Calculated properties

Within HSE06 on r2SCAN geometries, an In atom (bonded to 4 O at 2.02 to 2.10 Å) in amorphous InGaZnO4 of low density (4.75 g/cm³) (defect-free, quenched sample 4) (remark: such values missed their lab check, which had only other elements; a learned potential made the glass) is found to have a quadrupole coupling C_Q of ¹¹⁵In of 361 MHz.